Calculated properties

crystal & space group & case & theory & remark & result \\
\hline
Ru$_2$Al$_3$ & I4/mmm, No. 139 & random distribution of Ru on the Al sublattice, 6.0 per 100 lattice sites, i.e. 10% of the Al sublattice, ferromagnetic initialization, static lattice, directionally averaged & PBEsol + Kubo-Greenwood & over 15% unsure, as the sampled cells differ; some moments ended antiparallel, which may not be the lowest order & residual resistivity ρ_↑ of the spin channel parallel to the initial magnetic moments 370 μΩ·cm; spin-down residual resistivity (spin antiparallel to the initial moments) 360 μΩ·cm \\
Ni$_{60}$Al$_{15}$C$_{25}$ in the amorphous state & - & melt-quench structure, spins initialised parallel, frozen ions & r2SCAN + Kubo-Greenwood on PBEsol geometries & the same calculation in PBEsol missed its lab check on glasses; some light atoms bonded to each other; this functional tends to overestimate metals' moments; a learned potential made the glass & ρ$_0$ of the parallel-spin channel alone, relative to the starting moments 380 μΩ·cm; spin-resolved residual resistivity, spin antiparallel to the initial moments 380 μΩ·cm \\